Simulation summary

* orthorhombic GaEr (Cmcm, orthorhombic): HSE06 theoretical bandgap 0.00 eV
* trigonal Ga3As2Sb(10-10) surface (P31m, trigonal), d_slab = 6.2 Å: HSE06 theoretical bandgap 1.29 eV
* tetragonal Al4Ni2CoIr(100) surface (I4mm, tetragonal), d_slab = 8.0 Å: PBEsol theoretical bandgap 0.00 eV
* tetragonal yttrium tantalate (I4_1/amd, tetragonal): M08-SO theoretical bandgap 8.46 eV; vs observed: YTaO4 (phase not stated): optical gap 5.1 eV (undoped, absorption and luminescence spectra)
* monoclinic FeYF6(100) surface (C2/m, monoclinic), d_slab = 7.9 Å: HSE06 theoretical bandgap 2.45 eV
* monoclinic W2Ti2C3(110) surface (C2/m, monoclinic), d_slab = 8.7 Å: HSE06 theoretical bandgap 0.00 eV
* hexagonal barium sulfide (P6_3/mmc, hexagonal): HSE06 theoretical bandgap 2.85 eV; vs observed: BaS (NaCl type, Fm-3m): band gap 3.81 eV (single crystal, 2 K, indirect, X conduction band to Gamma valence band)
* orthorhombic CaLiAs(001) surface (Pnma, orthorhombic), d_slab = 11.8 Å: r2SCAN theoretical bandgap 1.07 eV
* tetragonal HfNi2Ge2(100) surface (I4/mmm, tetragonal), d_slab = 5.7 Å: HSE06 theoretical bandgap 0.00 eV
* monoclinic Sn3GeSSe7 (Cm, monoclinic): HSE06+D3 theoretical bandgap 1.19 eV
* CuBaSe2, (001) surface slab, ≈9-Å-thick layer with the outermost Se substituted by S, indices in the ordered crystal's lattice basis: HISS theoretical bandgap 0.00 eV
* PoBiBr (P3m1): HSE06+D3(BJ) theoretical bandgap 1.18 eV
* rhombohedral HfYN2(11-20) surface (R-3m, rhombohedral), d_slab = 9.8 Å: PBEsol theoretical bandgap 0.00 eV
* orthorhombic La2SSe2 (Cmcm, orthorhombic): Hartree-Fock theoretical bandgap 6.93 eV
* Y3RhIn2Al3 (P-62m), (10-10) surface, 18.5 Å film: HSE06 theoretical bandgap 0.00 eV
* Rb2PdO2 (Immm), (010) surface, 9.2 Å film: MS0 theoretical bandgap 0.64 eV
* monoclinic Y6AsN2S2(110) surface (C2/m, monoclinic), d_slab = 15.9 Å: r2SCAN theoretical bandgap 0.00 eV
* rhombohedral Ge3NO4F3 (R3, rhombohedral): HSEsol theoretical bandgap 2.77 eV
* rhombohedral Mo5Ta2(0001) surface (R-3m, rhombohedral), d_slab = 6.4 Å: PBEsol theoretical bandgap 0.00 eV
* tetragonal SnMg2SiAs4 (I-4, tetragonal): HSE06 theoretical bandgap 1.87 eV
* La2RuFeSi4 (Amm2), (010) surface, 10.5 Å film: HSE06 theoretical bandgap 0.00 eV
* monoclinic MoV2TiSi2 (Pm, monoclinic): HSE06 theoretical bandgap 0.00 eV
* AgCoTe2 (R-3m): MS0 theoretical bandgap 0.00 eV
* hexagonal BeNaP(11-20) surface (P-6m2, hexagonal), d_slab = 9.1 Å: HSE06 theoretical bandgap 1.19 eV